Computed values

| crystal | symmetry | system | method | remark | result |
|---|---|---|---|---|---|
| SnGe2Te3 | P3m1 | sheet, 2 layers | LDA | - | cleaving energy 1.03 J/m² |
| ordered Ba$_{0.25}$Ca$_{0.75}$Pd$_2$ | P3m1, No. 156 | neutral nitrogen interstitial, 36-atom cell | r2SCAN | - | max. displacement of host atoms 0.344 Å |
| ordered HgS$_{0.2}$Se$_{0.2}$Te$_{0.6}$ | Cm, No. 8 | neutral mercury-site vacancy (next to 4 Te), 30-atom cell, from the pure elements | r2SCAN | - | formation energy E$_f$ 1.43 eV |
| orthorhombic CaO$_3$Ti | Pnma, No. 62 | substitutional barium on the calcium site, 1 in 8 | HSE06 | doubtful: it includes the strain energy of another functional's geometry | substitutional energy 0.96 eV |
| AgSn4Sb5 | I4/mmm | neutral Ag-on-Sn antisite (site 1 of 2), 50-atom cell, from the pure elements | PBEsol | - | formation energy E$_f$ 0.51 eV |
| Ag5Se4 | I4/m | (001) surface, 8.6 Å film | PBEsol | - | vacuum work function 5.30 eV |
| ordered Na$_{0.5}$Li$_{0.5}$BaH$_3$ | P4/mmm, No. 123 | substitutional magnesium on the sodium site, 1 in 4 | r2SCAN | - | substitutional energy 0.22 eV |
| intermetallic TiPt$_5$Au$_3$ | Imm2, No. 44 | - | r2SCAN | - | electronic DOS in a window of about ±0.4 eV centered on the Fermi energy 0.547 states/eV per atom; mixing enthalpy with respect to I4/mmm TiPt$_8$ and I4/mmm TiAu$_8$ 10.94 meV atom⁻¹ |
| HfTi7Al2N6 | P3m1 | C substituting for N (site 2 of 6), 16.7% C | vdW-DF3-opt1 | - | calculated energy gap between occupied and unoccupied states 0.000 eV |
| Ti2Nb | I4/mmm | - | LDA | - | electronic DOS in a window of about ±0.2 eV centered on the Fermi energy 1.720 states/eV per atom; avg. Fermi velocity v$_F$ 2.688 10⁵ m/s |
| niobium copper telluride NbCuTe$_2$ | P2$_1$/m, No. 11 | (010) surface plane, 3.8 Å film | PBEsol | - | electronic DOS in a window of about ±0.2 eV centered on the Fermi energy 0.918 states/eV per atom |
| intermetallic Mg$_4$Sn$_3$ | Immm, No. 71 | - | MACE-MPA-0 (machine-learned potential) | without LO-TO splitting | highest Γ-point phonon frequency 203 cm⁻¹ |
| ordered TiSi$_{0.5}$Ge$_{0.5}$ | Pmmm, No. 47 | - | PBEsol | - | electronic DOS in a window of about ±0.4 eV centered on the Fermi energy 0.633 states/eV per atom |
| At$_2$Br | C2, No. 5 | two-dimensional crystal, 3 layers | HSE06+D3(BJ) | - | valence band maximum below the vacuum level 6.54 eV |
| Ag2PdSn | P-6m2 | (11-20) surface, 6.0 Å film | HSE06 | doubtful | electronic DOS in a window of about ±0.2 eV centered on the Fermi energy 0.304 states/eV per atom |
| copper oxide Cu$_2$O$_3$ | Fdd2, No. 43 | (010) surface plane, 11.9 Å film | r2SCAN+D3(BJ) | - | valence band maximum below the vacuum level 6.90 eV |
| intermetallic Mo$_3$Ir | Pm$\bar{3}$n, No. 223 | substitutional zinc on the iridium site, 1 in 8 | PBEsol | - | electronic DOS in a window of about ±0.4 eV centered on the Fermi energy 0.990 states/eV per atom |
| cesium actinium sulfide CsAcS$_2$ | R3m, No. 160 | (11$\bar{2}$0) surface plane, 4.4 Å film | r2SCAN | - | valence band maximum below the vacuum level 4.60 eV |
| barium manganese zinc fluoride BaMnZnF$_6$ | P312, No. 149 | neutral xenon interstitial, 27-atom cell | r2SCAN | - | max. displacement of host atoms 1.722 Å |
| zirconium titanium niobium nitride ZrTi$_4$NbN$_6$ | P2/m, No. 10 | neutral nitrogen-site vacancy (site 2 of 4), 24-atom cell, from the pure elements | LAK | doubtful: it includes the strain energy of another functional's geometry | formation energy E$_f$ 2.12 eV |
| CMoNTi | P$\bar{3}$m1, No. 164 | neutral titanium-on-molybdenum antisite, 32-atom cell, from the pure elements | r2SCAN | - | formation energy E$_f$ -1.25 eV |
| scandium aluminum nitride ScAl$_5$N$_6$ | P3m1, No. 156 | substitutional indium on the aluminum site (site 1 of 5), 1 in 20 | HSE06 | - | cell length a 3.182 Å; c-axis length 15.31 Å; mean distance between the dopant and its 4 nearest neighbours 2.100 Å; atomic volume change ΔΩ/Ω$_0$ 1.742 % |
| MoCr4Pt | F-43m | Fe substituting for Cr, 1 in 16 | LAK | - | electronic DOS in a window of about ±0.4 eV centered on the Fermi energy 0.859 states/eV per atom |
| yttrium scandium indium nitride YSc$_3$In$_2$N$_6$ | P3m1, No. 156 | neutral yttrium-on-indium antisite (site 1 of 2), 48-atom cell, from the pure elements | HSE06 | doubtful: it includes the strain energy of another functional's geometry | formation energy E$_f$ -4.17 eV |
| AlGe$_2$In$_2$RhY$_3$ | Ama2, No. 40 | - | HSE06 | doubtful: it includes the strain energy of another functional's geometry | ΔH$_f$ -0.93 eV atom⁻¹ |
| zirconium platinum silicide Zr$_2$PtSi$_2$ | Immm, No. 71 | (100) surface plane, 3.8 Å film | r2SCAN | - | surface energy per unit area 2.31 J/m² |
| intermetallic Ti$_{10}$Sn$_7$ | P$\bar{3}$1m, No. 162 | substitutional vanadium on the titanium site (14-fold site), 1 in 20 | r2SCAN+SOC | - | electronic DOS in a window of about ±0.4 eV centered on the Fermi energy 0.792 states/eV per atom |
| (100)-oriented intermetallic PdZn$_8$ surface | I4/mmm, No. 139 | 8.1 Å film | r2SCAN+SOC | - | vacuum work function 3.95 eV |
| plutonium osmium boride PuOsB$_2$ | Pnma, No. 62 | substitutional tungsten on the plutonium site, 1 in 8 | r2SCAN | - | electronic DOS in a window of about ±0.4 eV centered on the Fermi energy 0.566 states/eV per atom; spin polarisation of the electronic states near the Fermi level 48.37 %; net spin magnetic moment per cell 29.33 Bohr magnetons; maximum local spin moment 4.489 Bohr magnetons |
| (100)-oriented B$_2$CS$_3$Zr$_6$ surface | C2/m, No. 12 | 7.5 Å film | PBEsol | doubtful | electronic DOS in a window of about ±0.2 eV centered on the Fermi energy 0.315 states/eV per atom |
| lanthanum nickel oxide LaNiO$_3$ | R$\bar{3}$c, No. 167 | substitutional beryllium on the nickel site, 12.5% Be | r2SCAN | - | cell length a 5.448 Å; c-axis length 13.07 Å; mean distance between the dopant and its 6 nearest neighbours 2.040 Å; atomic volume change ΔΩ/Ω$_0$ 0.929 % |
| calcium rhodium antimonide CaRhSb$_2$ | P4/nmm, No. 129 | - | HSE06 | - | calculated E$_{gap}$ 0.00 eV |